Simulation summary

Compound, Symmetry, Functional, Result
Ti₂Ag₂ZnF₁₄, C2/m, HSE06, D_calc 4.198 g cm⁻³; mean distance to the closest neighbouring atom 1.938 angstrom; lattice parameter a 8.796 angstrom; cell length b 6.488 angstrom; lattice parameter c 8.913 angstrom; lattice angle β of the conventional cell 90.98 °
PbHg₄SeTe₄, Imm2, r2SCAN, D_calc 7.283 g cm⁻³; mean distance to the closest neighbouring atom 2.813 angstrom; lattice parameter a 4.687 angstrom; cell length b 23.38 angstrom; lattice parameter c 6.654 angstrom; avg. NN distance at the Pb site (4 neighbors) 3.045 angstrom